| compound | symmetry | case | method | remark | substitutional energy [eV] |
|---|---|---|---|---|---|
| CdHg3Te4 | R3m, No. 160 | In_{Hg} center (site 2 of 3), 1 out of 12 | BEEF-vdW | doubtful: it includes the strain energy of another functional's geometry | -0.42 |
| Pb4SnS3Se2 | Imm2, No. 44 | Ag_{Pb} center (site 4 of 4), 1 out of 12 | DFT-PBEsol | - | 1.31 |
| C15 TiCr2 | - | Hf_{Cr} center, 1 out of 16 | DFT-PBEsol | - | 1.63 |
| Na2TlInS4 | P2/m | Cd substituting for Tl, 1 in 4 | DFT-PBEsol | - | 0.02 |
| Cs2HfBrI5 | I4mm, No. 107 | S_{Br} center, 1 out of 4 | DFT-PBEsol | - | 2.20 |
| PtTe | R-3m, No. 166 | Sn_{Te} center, 1 out of 14 | r²SCAN+D3(BJ) | doubtful | 0.29 |
| Hf3Ti2Se10 | P-3m1, No. 164 | I_{Se} center (site 3 of 5), 1 out of 30 | PET-OMat-S+D3(BJ) (machine-learned potential) | - | 0.17 |
| CuAl5 | P-3m1, No. 164 | Mn_{Cu} center, 1 out of 4 | MACE-MPA-0 (machine-learned potential) | - | -0.04 |
| Ba2YB2O6Cl | P21/m, No. 11 | Lu_{Y} center, 1 out of 4 | mBEEF | doubtful: it includes the strain energy of another functional's geometry | 0.43 |
| BaMn2Ge2 | I4/mmm, No. 139 | Cs_{Ba} center, 1 out of 5 | AM05 | doubtful: it includes the strain energy of another functional's geometry | 2.17 |
| tantalum pentoxide | Cmmm, No. 65 | Y_{Ta} center, 1 out of 8 | BLYP | doubtful: it includes the strain energy of another functional's geometry | 2.81 |
| HfRhPtAl | I-4m2, No. 119 | Ta_{Hf} center, 1 out of 8 | r²SCAN-L | - | 1.32 |